## K2Ni3Se4 (Fddd)
GGA-PBEsol results
volume: 22 A^3/atom